low-density a-InGaZnO4 (ρ = 5.24 g/cm³), O atom (bonded to 2 In and 1 Ga; 3.87 Å from the defect) at interstitial H (charge -1; as H on metal; nearest metals In at 1.7 Å, Ga at 3.1 Å, Ga at 3.5 Å, Zn at 3.7 Å and Ga at 3.7 Å) / HSE06 on r²SCAN geometries (remark: such values missed their lab check; a learned potential made the glass; usually not the lowest form at this charge) / quadrupole coupling C_Q of ¹⁷O 4.18 MHz